Formula & Case & Functional & Remark & Quadrupole coupling C_Q of ¹⁷O [MHz] \\
\hline
amorphous InGaZnO$_4$ with a low mass density of 5.53 g cm⁻³ & O atom (bonded to 2 In and 1 Ga at 1.81 to 2.18 Å), defect-free, melt-quenched sample 8 & r2SCAN with semicore states & such values missed their lab check; a learned potential made the glass; the sign means little, as η is near 1 & 5.07 \\